rev-vdW-DF2 run on WBr3 adsorbed on Si-terminated tetragonal WSi2(112) (remark: this method missed its lab check) finished: adsorbate binding energy (negative = attractive) = -5.65 eV, formation energy referenced to solid W and gas-phase HBr and H₂ = -3.82 eV
ωB97X-D3(BJ) run on gaseous BCl3(py)⁻, doublet, anion of: trichloro(pyridine)boron finished: Hirshfeld charge on B = 0.10 e, least positive Hirshfeld partial charge among the chlorine atoms = -0.24 e, most positive Cl net atomic charge by Hirshfeld partitioning = -0.21 e, Hirshfeld charge on the pyridine ligand = -0.40 e, spin population (Hirshfeld) of the boron atom = 0.02, least positive Hirshfeld spin population of any chlorine atom = 0.00
HSE06 hybrid DFT run on Si (silicon), point defect Cl_{Si}, overall spin moment 1 μB when the defect charge is +2, 0 μB when it is +1 (remark: the spin is unsure; may be a broken-symmetry spin state; such values missed their lab check) finished: emission FWHM at 0 K for electron capture in charge state +2 = 0.07 eV
optB88-vdW//r²SCAN+rVV10 run on amorphous Si₃N₄ film surface with NH₂ and NH site densities of 4.3 and 4.3 nm⁻², respectively, reaction [C6H5S]* + MoO2Cl2 → Cl* + [C6H5S]MoO2Cl at a full inhibitor layer of benzenethiol (bound by PhSH + NH2* → C6H5S* + NH3; 3.4 per nm²), slab cell with a surface area of 1.16 nm² (remark: not checked against measurements; its edge-sharing tetrahedra may be unusually reactive; one patch of a glass that a learned potential made; the slab has a lower form) finished: ΔE‡ relative to the separated reactants = 0.82 eV, Ea from the adsorbed state = 1.46 eV, ΔE_rxn (separated reactants → adsorbed products) = -0.71 eV, reaction energy between isolated reactants and isolated products = 0.32 eV